DFT (PBEsol) run on Na2BrF (P4/mmm) (remark: doubtful: the cell and its end members may not have kept one structure) finished: ΔE_mix vs. Fm-3m NaF and Fm-3m NaBr = 205.3 meV atom⁻¹